Calculated properties

Q: What does r2SCAN and r2SCAN+rVV10 give for Zn₂TeSe in P-4m2, no. 115 (remark: signs depend on the cell's orientation)?
A: The linear electrooptic coefficient r51 (ionic term) is -0.11 pm/V and the linear electrooptic coefficient r13 (ionic term) is -0.06 pm/V.